DFT results

Task: estimate the WC result for substitutional Te on the Br site (Te_Br) in a sheet of LuOBr (25% Te substitution) (remark: doubtful).
Answer: vacuum work function 5.8 eV

Q: What does HSE12s give for the (001) surface of BaSr2Pd (space group Cmcm) (10.4 Å film)?
A: The vacuum work function is 2.5 eV.

Q: What does optB88-vdW give for a (110)-oriented surface of tetragonal Rh5Ir3 (space group P4/mmm) (5.7 Å thin film)?
A: The vacuum work function is 5.5 eV.

Task: estimate the HSE12s result for a (110)-oriented surface of tetragonal Y2MgCa (space group P4/mmm) (5.3 Å thin film).
Answer: vacuum work function 3.1 eV

Task: estimate the DFT (r2SCAN) result for a (010)-oriented surface of orthorhombic WNb (space group Cmmm) (9.1 Å thin film).
Answer: vacuum work function 4.7 eV

Task: estimate the hybrid DFT (HSE06) result for substitutional Cl on the Se site (Cl_Se) (site 3 of 3) in a sheet of ordered InSe0.75S0.25 (1/12 substitution) (remark: doubtful).
Answer: vacuum work function 4.0 eV

Q: What does hybrid DFT (HSE06) give for a (100)-oriented surface of orthorhombic GaCu2Ni3 (space group Cmmm) (5.5 Å thin film)?
A: The vacuum work function is 4.8 eV.

Q: What does hybrid DFT (HSE06) give for a (100)-oriented surface of monoclinic AlV8Ge2 (space group C2/m) (10.8 Å thin film)?
A: The vacuum work function is 4.0 eV.

Task: estimate the hybrid DFT (HSE06) result for a (0001)-oriented surface of rhombohedral Ni2Se3 (space group R-3c) (5.2 Å thin film) (remark: doubtful: the cells may be in different spin or electronic states, so their differences needn't come from the stated change).
Answer: vacuum work function 5.9 eV

Task: estimate the hybrid DFT (HSE06) result for a (100) film of Au2Cu8Ge (about 13 Å thick (on the ordered crystal's own axes), with Pt for the outermost Au).
Answer: vacuum work function 4.9 eV

Q: What does DFT (PBEsol) give for a (110)-oriented surface of tetragonal Zn3CuHf4 (space group P4/mmm) (9.1 Å thin film)?
A: The vacuum work function is 4.3 eV.

Task: estimate the r2SCAN+SOC result for a (001)-oriented surface of cubic Mo (space group Pm-3n) (3.1 Å thin film).
Answer: vacuum work function 4.2 eV
When Mo (bcc, Im-3m) is measured, the work function is 4.53 eV (single crystal, (001) face).

Q: What does BEEF-vdW give for a (110)-oriented surface of tetragonal Bi4SnSc5 (space group I4/m) (19.8 Å thin film)?
A: The vacuum work function is 4.6 eV.

Task: estimate the DFT (LDA) result for a (10-10)-oriented surface of trigonal MoTa5 (space group P-3m1) (12.0 Å thin film).
Answer: vacuum work function 3.6 eV

Q: What does r2SCAN+D3(BJ)-ATM give for the (101) surface of VPt (space group P4/mmm) (6.6 Å film)?
A: The vacuum work function is 5.0 eV.

Q: What does hybrid DFT (HSE06) give for the (010) surface of Ta2W4Mo (space group Cm) (4.5 Å film)?
A: The vacuum work function is 4.7 eV.

Task: estimate the DFT (r2SCAN) result for a (100) film of LaPtRhGe2 (about 8 Å thick (on the ordered crystal's own axes)).
Answer: vacuum work function 4.1 eV

Task: estimate the DFT (LDA) result for a (001) thin film of AlGaSc (film thickness ~8 Å, plane indexed on the ordered lattice, Ge replacing the outermost Ga atoms).
Answer: vacuum work function 3.2 eV

Task: estimate the DFT (PBEsol) result for a (11-20)-oriented surface of trigonal Zn2Au2YMg (space group P-3m1) (4.4 Å thin film).
Answer: vacuum work function 4.2 eV

Task: estimate the DFT (PBEsol) result for a (100)-oriented surface of monoclinic Mo4W2TaTi2 (space group C2/m) (19.1 Å thin film).
Answer: vacuum work function 4.3 eV

Q: What does mBEEF give for a (110)-oriented surface of tetragonal GaAuCa2 (space group P4/mmm) (10.1 Å thin film) (remark: doubtful)?
A: The vacuum work function is 3.0 eV.

Task: estimate the DFT (PBEsol) result for a (100)-oriented surface of tetragonal Ni2PtMo (space group I4/mmm) (7.5 Å thin film).
Answer: vacuum work function 5.0 eV

Q: What does HSEsol give for a (100)-oriented surface of monoclinic Sc6CN2 (space group C2/m) (13.7 Å thin film)?
A: The vacuum work function is 2.6 eV.

Q: What does WC give for the (100) surface of LaPt2Zn4 (space group P42/mnm) (11.3 Å film)?
A: The vacuum work function is 3.8 eV.